Computed values

Within HSEsol, a (100) slab of Au2Ag3 (No. 43) (9.7 Å film) (remark: doubtful: it includes the strain energy of another functional's geometry) is found to have a surface energy per unit area of 0.8 J m-2.
Y3RhAg2Ga3 (P-62m) was studied in DFT (PBEsol), where its bulk modulus B equals 91 GPa.
A (100) slab of Pd8Au2Te (No. 12) (20.6 Å film) was studied in BLYP, where its WF equals 4.7 eV.
A (001) slab of RuInO4 (No. 13) (5.2 Å film) was studied in hybrid DFT (HSE06) (remark: not the ground state), where its calculated bandgap energy equals 1.5 eV.
The point defect Ta_{Zr} (12-fold site) in Zr6SiSb2 (No. 157) (1 in 18) was studied in hybrid DFT (HSE06), where its substitutional energy equals 0.9 eV.
Within DFT (PBEsol), a (100) film of CoZnSn (about 10 Å thick (on the ordered crystal's own axes), with Cu for the outermost Co) is found to have a density of states within about 0.2 eV of the Fermi energy of 0.524 states/eV per atom.
Within DFT (PBEsol), the point defect Li_{Ti} in corundum-type titanium(III) oxide (1 in 16) is found to have a density of states within about 0.4 eV of the Fermi energy of 0.465 states/eV per atom.
Within PBEsol+DMFT, Rh6SnSb (Fm-3m) is found to have a maximum long-time d-shell magnetic moment in the paramagnetic phase of 0.087 μB and a largest instantaneous d-electron local moment of 1.232 μB.
Within DFT (PBEsol), the point defect S_{O} (site 4 of 4) in β-lithium orthotantalate (1 in 16) is found to have a lattice parameter a of 8.720 Å, a b-axis length of 8.664 Å, a lattice constant c of 9.346 Å, an average distance from the dopant site to its 6 nearest neighbors of 2.305 Å and a ΔV/V (per-atom volumes) of 6.018 %.
Ru2PtNiAl4 (No. 123) was studied in r2SCAN+rVV10, where its density of states within about 0.4 eV of the Fermi energy equals 0.288 states/eV per atom.
Within hybrid DFT (HSE06), a (110) slab of cesium hexachloroselenate (No. 225) (14.5 Å film) is found to have an avg. NN distance rNN of 2.669 Å, a z_max − z_min of the slab's atomic positions of 14.49 Å and a shortest interatomic distance of 2.336 Å.
Within DFT (PBEsol), the neutral point defect V_{Sn} (site 2 of 5) in Sn5Ge9 (No. 8) (42-atom cell) is found to have a density of states within about 0.4 eV of the Fermi energy of 0.248 states/eV per atom.